* Nb2Os (space group I4/mmm): r2SCAN net spin moment 0.00 Bohr magnetons per atom
* SrAl6Si4 (space group No. 167): r2SCAN net spin moment 0.00 Bohr magnetons per atom
* LaTcSi3 (space group I4mm): r2SCAN net spin moment 0.00 Bohr magnetons per atom
* VMoH3 (space group No. 129): r2SCAN net spin moment 0.00 Bohr magnetons per atom